Calculations on the (11-3) surface plane of Pd3YP2 (space group #12) with RPBE yield a CO adsorption energy using the revised PBE functional of Hammer, Hansen and Nørskov of -0.848 eV. Calculations on the (001) surface plane of Rh4Mo3 (space group #63) with RPBE yield a CO adsorption energy using the revised PBE functional of Hammer, Hansen and Nørskov of -1.60 eV. With RPBE, we obtain for the (111) surface plane of InCd2Pt (space group #136) (remark: relaxed again to a volume 9% larger than its try's) a CO adsorption energy using the revised PBE functional of Hammer, Hansen and Nørskov of -1.10 eV, a COOH adsorption energy using the revised PBE functional of Hammer, Hansen and Nørskov of -0.52 eV and a ΔE_CO* − ΔE_COOH* calculated with RPBE of -0.58 eV. With RPBE, we obtain for the (110) surface of BiIn3S2 (space group I4/mmm) (remark: relaxed again to a volume 9% larger than its try's) a CO adsorption energy using the revised PBE functional of Hammer, Hansen and Nørskov of -0.01 eV. With RPBE, we obtain for the (10-14) surface plane of PtDyAs (space group #194) a CO adsorption energy using the revised PBE functional of Hammer, Hansen and Nørskov of -1.39 eV. Calculations on the (112) surface of D022 TiAl3 (space group I4/mmm) (slab: large) with RPBE yield a CO adsorption energy using the revised PBE functional of Hammer, Hansen and Nørskov of -1.31 eV. Calculations on the (103) surface plane of Ni2MgSi2 (space group #139) with RPBE yield a CO adsorption energy using the revised PBE functional of Hammer, Hansen and Nørskov of -1.00 eV. With RPBE, we obtain for Mo3W2Ta4 (space group #139) (slab: large) a CO adsorption energy using the revised PBE functional of Hammer, Hansen and Nørskov of -1.783 eV. Calculations on the (130) surface plane of AlTi2HfN (space group #63) with RPBE yield a CO adsorption energy using the revised PBE functional of Hammer, Hansen and Nørskov of -2.572 eV. Calculations on the (011) surface plane of SnGa2Ta5 (space group #69) with RPBE yield a CO adsorption energy using the revised PBE functional of Hammer, Hansen and Nørskov of -2.29 eV. With RPBE, we obtain for the (010) surface plane of AlNb3C (space group #63) a CO adsorption energy using the revised PBE functional of Hammer, Hansen and Nørskov of -2.40 eV. Calculations on the (100) surface plane of HfCu3Te4 (space group #215) with RPBE (remark: relaxed again to a volume 9% larger than its try's) yield a CO adsorption energy using the revised PBE functional of Hammer, Hansen and Nørskov of -1.04 eV.